## a free-standing (011) film of 8 cation layers cut from polar orthorhombic (Pca21) ZrO2, polar axis c, with 4 H2O taken up on each face and 1 × (H⁺ taken off on the positive face and H⁺ added on the negative face) per 38 Å² cell
r2SCAN+rVV10 results
remark: not checked against measurements
relaxation of the metal-layer spacing d_4,5 compared with the bulk crystal (first layer on the positive side of the polarization): 0.5 %
relaxation of the metal-layer spacing d_5,6 compared with the bulk crystal (first layer on the positive side of the polarization): -0.2 %
relaxation of the metal-layer spacing d_6,7 compared with the bulk crystal (first layer on the positive side of the polarization): 0.8 %